{"formula": "KMo6Se2S10", "sg": "No. 2", "xc": "r²SCAN", "density [g/cm³]": 4.02, "cohesive energy [eV/atom]": 4.54, "states at Fermi level [per eV per atom]": 0.351}